SevenNet-0 (machine-learned potential) predicts that a neutral Si interstitial in Ca2Pd4Ge3Si (P-4m2) (30-atom cell, from the pure elements) has a defect formation energy of 1.2 eV.
r²SCAN gives Al on the Co site (next to 8 Co, 2 Nb and 2 W) in TiNbWCo<sub>9</sub> (Amm2, no. 38) (on 1 of 18 sublattice sites) a length of lattice vector a of 3.620 angstrom, a lattice parameter b of 5.045 angstrom, a unit cell dimension c of 15.15 angstrom, an average bond length at the dopant site (12 nearest neighbors) of 2.574 angstrom and a relative change in volume per atom of 1.614 %.
r²SCAN predicts that In<sub>4</sub>TeSe<sub>2</sub>S (Pm, no. 6) has a theoretical band gap of 0.9 eV.
EV93 gives Bi substituting for Pb in La2PbTiO6 (R3) (1 in 4) a total spin magnetic moment of the cell of 0.993 Bohr magnetons and a largest single-site spin moment (m<sub>max</sub>) of 0.361 Bohr magnetons.
HSE predicts that Co substituting for Fe in Ba3NbFe2O9 (P-3m1) (1 in 4) (remark: doubtful: it includes the strain energy of another functional's geometry) has an energy of substitution of 1.6 eV.
MN15 predicts that RbInSeS (P2/m, no. 10) has a theoretical band gap of 3.3 eV.
r²SCAN gives Ge on the Ga site in In<sub>3</sub>GaAs<sub>3</sub>Sb (R3m, no. 160) (on 1 of 4 sublattice sites) a theoretical ε(lowest unoccupied) − ε(highest occupied) of 0.000 eV.
GGA-PBEsol gives a neutral Se-on-Bi antisite in Bi2InSe4I (C2/m) (24-atom cell, from the pure elements) a defect formation energy of 2.0 eV.
PET-MAD-S 1.6 (machine-learned potential) gives W6Mo (Fmmm) a formation energy per atom of 0.0 eV atom⁻¹.
r²SCAN predicts that a neutral missing In atom in LiZrNiIn (F-43m, no. 216) (32-atom host supercell, chemical potentials taken from the elemental phases) has a defect formation energy of 4.5 eV.
GGA-PBEsol predicts that a neutral Se interstitial in NaCr5Se8 (C2/m) (28-atom cell) has a total spin magnetic moment of the cell of 30 Bohr magnetons and a largest single-site spin moment (m<sub>max</sub>) of 2.960 Bohr magnetons.
r²SCAN gives a (110) film of Ta5W4Ru (about 9 Å thick, with Ni for the outermost Ru) an E<sub>vac</sub> − E<sub>F</sub> of 4.8 eV.
r²SCAN predicts that Cd on the Sc site (site 2 of 4) in Sr<sub>3</sub>Sc<sub>4</sub>O<sub>9</sub> (R3, no. 146) (on 1 of 8 sublattice sites) has a total spin magnetic moment of the cell of 1 Bohr magnetons and a largest single-site spin moment (m<sub>max</sub>) of 0.170 Bohr magnetons.
GGA-PBEsol predicts that HgSnS(010) surface (P2<sub>1</sub>/m, no. 11) (9.9-Å-thick slab) has an electron affinity of 4.1 eV.
MN15-L gives Cd on the Ag site in NaAgC<sub>2</sub>N<sub>2</sub> (R-3m, no. 166) (on 1 of 4 sublattice sites) a largest single-site spin moment (m<sub>max</sub>) of 0.057 Bohr magnetons.
vdW-DF3-opt2 predicts that MgCd<sub>3</sub>Hg<sub>2</sub>S<sub>6</sub> (Cm, no. 8) has a theoretical largest spacing between adjacent energy levels near the Fermi level of 0.538 eV and a theoretical ε(lowest unoccupied) − ε(highest occupied) of 0.538 eV.
HSE predicts that neutral Al on the Hf site in Hf<sub>2</sub>Cr<sub>3</sub>Al (R-3m, no. 166) (24-atom host supercell, chemical potentials taken from the elemental phases) (remark: doubtful: it includes the strain energy of another functional's geometry) has a defect formation energy of 0.1 eV.
HSE predicts that Cd on the Li site in LiAg<sub>3</sub>Br<sub>4</sub> (I-42m, no. 121) (on 1 of 4 sublattice sites) (remark: doubtful: it includes the strain energy of another functional's geometry) has an energy of substitution of 3.1 eV.
GGA-PBEsol predicts that NiWO<sub>4</sub>(001) surface (P2<sub>1</sub>/c, no. 14) (7.5-Å-thick slab) (remark: doubtful: the cell's symmetry or starting geometry may have kept it from a lower structure) has an electron affinity of 5.7 eV.
TM gives a (110) film of MgPtIn (about 11 Å thick, with Cd for the outermost In) a density of states within about 0.2 eV of the Fermi energy of 0.464 states/eV per atom.
SCAN predicts that the (010) surface of baddeleyite-type TiO2 (P21/c) (7.3 Å film) has a VBM depth below vacuum of 6.0 eV. As measured, TiO2 (anatase, I41/amd) has an ionisation energy of 7.3 eV (valence band maximum relative to vacuum).
GGA-PBEsol gives a neutral missing C atom (site 1 of 3) in Zr<sub>8</sub>C<sub>4</sub>O<sub>3</sub> (C2/m, no. 12) (30 atoms/cell) a density of states within about 0.4 eV of the Fermi energy of 0.449 states/eV per atom.
r²SCAN predicts that Cu on the Zn site (site 3 of 3) in Ba<sub>2</sub>PdZn<sub>4</sub>Ge<sub>3</sub> (C222, no. 21) (on 1 of 12 sublattice sites) has a density of states within about 0.4 eV of the Fermi energy of 0.265 states/eV per atom.
GGA-PBEsol predicts that a neutral missing Pt atom in Pt<sub>2</sub>PdAu<sub>9</sub> (P4/mmm, no. 123) (24 atoms/cell) has a density of states within about 0.4 eV of the Fermi energy of 0.391 states/eV per atom.